Simulation summary

A Hf-on-Zn substitution in B3 zinc oxide (1 in 16) was studied in DFT (PBEsol) (remark: doubtful: the moment doesn't fit the electron count, so bands are partly filled on this k-mesh), where its theoretical widest DOS gap near the Fermi level E$_{F}$ equals 0.589 eV and its theoretical E$_{gap}$ (HOMO-LUMO) equals 0.000 eV. Experiment gives undoped ZnO (zinc blende, F-43m) a band gap of 3.27 eV.

Within HSE12s, LaAlO$_{3}$ (lanthanum aluminate) (Imma) is found to have a theoretical widest DOS gap near the Fermi level E$_{F}$ of 5.419 eV and a theoretical E$_{gap}$ (HOMO-LUMO) of 5.419 eV. Experiment gives LaAlO3 (perovskite) a band gap of 5.6 eV (d-state bandgap).